Computed values

W(110) with a (2×1) overlayer of 0.5 ML O in threefold hollow sites, reaction Ru(EtCp)2 → C14H17Ru* + H* (by C-H scission, on the surface's metal atoms; Ru(EtCp)2 = bis(ethylcyclopentadienyl)ruthenium) at a full inhibitor layer of butanethiol (bound by BuSH → C4H9S* + ½ H2; 5.3 per nm²), lateral cell area 1.70 nm², under 10 Pa of gas by transition-state theory on rev-vdW-DF2//r²SCAN+rVV10 (remark: not checked against measurements; from a constrained structure, not a true saddle; with estimated vibrations) → Arrhenius E_a of the reaction from the adsorbed state at 250 °C 6.76 eV, log k (base 10, k in s⁻¹) for the surface reaction from the adsorbed state at 250 °C -51.6, log10 of the reaction probability at 250 °C -65.8
bare TiN(100) slab, reaction Mo(CO)6 → Mo(CO)5* + CO* at a full inhibitor layer of pyridine (bound by pyridine → C5H4N* + ½ H2; 4.5 per nm²), lateral cell area 1.78 nm², under 10 Pa of gas by transition-state theory on r²SCAN+rVV10 (remark: not checked against measurements; from a constrained structure, not a true saddle; its electronic state is in doubt; the inhibitors move aside, over an unknown barrier; with estimated vibrations) → Arrhenius E_a of the reaction from the adsorbed state at 250 °C 4.22 eV, log10 of the first-order pre-exponential factor for reaction of the adsorbed species in s⁻¹ at 250 °C 10.6, log k (base 10, k in s⁻¹) for the surface reaction from the adsorbed state at 250 °C -30.0
(101) surface of α-cristobalite SiO₂ with 4.9 Si–H bonds per nm², reaction Si-H* + Hf(MeCp)2Me(OMe) → Si-OMe* + HfH(MeCp)2Me (Hf(MeCp)2Me(OMe) = methoxo(methyl)bis(methylcyclopentadienyl)hafnium), lateral cell area 1.63 nm², under 10 Pa of gas by transition-state theory on rev-vdW-DF2//r²SCAN+rVV10 (remark: this method missed its lab check on sticking probabilities; a lower path may exist) → Arrhenius E_a of the reaction from the adsorbed state at 250 °C 1.23 eV, log k (base 10, k in s⁻¹) for the surface reaction from the adsorbed state at 250 °C -1.9, log10 of the back-reaction rate constant in s⁻¹ at 250 °C 2.4, log10 of the reaction probability at 250 °C -15.8
amorphous HfO₂ with 6.7 OH/nm², reaction [C4H10O3Si]H* + Hf(NMe2)4 → [C4H10O3Si]Hf(NMe2)3* + HNMe2 (Hf(NMe2)4 = tetrakis(dimethylamido)hafnium) at a full inhibitor layer of butyltrihydroxysilane (bound by Si(nBu)(OH)3 + OH* → SiC4H11O3* + H2O; 4.2 per nm²), lateral cell area 1.19 nm², under 10 Pa of gas by transition-state theory on rev-vdW-DF2//r²SCAN+rVV10 (remark: not checked against measurements; one patch of a glass that a learned potential made; the reference layer relaxed to a lower form; with estimated vibrations) → Arrhenius E_a of the reaction from the adsorbed state at 250 °C 0.45 eV, log k (base 10, k in s⁻¹) for the surface reaction from the adsorbed state at 250 °C 5.0, log10 of the back-reaction rate constant in s⁻¹ at 250 °C 7.1, log10 of the reaction probability at 250 °C -8.7
Ru(0001) (clean surface), reaction Ru(EtCp)2 → C14H17Ru* + H* (by C-H scission; Ru(EtCp)2 = bis(ethylcyclopentadienyl)ruthenium) at a full inhibitor layer of butyl(dimethylamino)dimethylsilane (bound by SiMe2(nBu)(NMe2) → SiC8H20N* + ½ H2; 1.9 per nm²), less one molecule per cell,, lateral cell area 1.57 nm², under 10 Pa of gas by transition-state theory on optB88-vdW//r²SCAN+rVV10 (remark: not checked against measurements; an unconfirmed saddle; the inhibitors move aside, over an unknown barrier; with estimated vibrations) → Arrhenius E_a of the reaction from the adsorbed state at 250 °C 0.95 eV, log k (base 10, k in s⁻¹) for the surface reaction from the adsorbed state at 250 °C 3.9, log10 of the back-reaction rate constant in s⁻¹ at 250 °C -10.2, log10 of the reaction probability at 250 °C -2.0
Cu(111) (clean surface), reaction [C2H2N3]* + Ru(tmm)(CO)3 → [C2H2N3]Ru(tmm)(CO)2* + CO (Ru(tmm)(CO)3 = tricarbonyl(trimethylenemethane)ruthenium) at a full inhibitor layer of 1,2,4-triazole (bound by triazole → C2H2N3* + ½ H2; 5.4 per nm²), less one molecule per cell,, lateral cell area 1.48 nm², under 10 Pa of gas by transition-state theory on r²SCAN+rVV10 (remark: not checked against measurements; a spectator ligand has slipped on or left its metal; an unconfirmed saddle; its electronic state is in doubt; the top may be a constrained point on the way into the layer; with estimated vibrations) → Arrhenius E_a of the reaction from the adsorbed state at 250 °C 1.54 eV, log10 of the first-order pre-exponential factor for reaction of the adsorbed species in s⁻¹ at 250 °C 12.6, log k (base 10, k in s⁻¹) for the surface reaction from the adsorbed state at 250 °C -2.2, log10 of the back-reaction rate constant in s⁻¹ at 250 °C 5.9, log10 of the reaction probability at 250 °C -15.0
amorphous Al₂O₃ with 7.2 OH/nm², reaction [C8H19O3P]* + Mo(CO)6 → [C8H19O3P]Mo(CO)5* + CO at a full inhibitor layer of octylphosphonic acid (bound by OctPO3H2 → OctPO3H2*; 4.5 per nm²), lateral cell area 1.11 nm², under 10 Pa of gas by transition-state theory on HSE06-D3(BJ)//r²SCAN+rVV10 (remark: not checked against measurements; from a constrained structure, not a true saddle; one patch of a glass that a learned potential made; the reference layer relaxed to a lower form; the slab has a lower form; with estimated vibrations) → Arrhenius E_a of the reaction from the adsorbed state at 250 °C 5.63 eV, log k (base 10, k in s⁻¹) for the surface reaction from the adsorbed state at 250 °C -41.9, log10 of the reaction probability at 250 °C -54.3